{"formula": "TaH(NH2)Cp2 adsorbed on N-terminated ε-TaN(10-11)", "xc": "rev-vdW-DF2", "remark": "an adsorbate's ring lies on the surface, and has nearly left its metal", "longest intra-adsorbate C-C bond length [Å]": 1.54, "Ta-H bond length of the adsorbed species [Å]": 1.96, "Ta-N bond length of the adsorbed species [Å]": 2.40}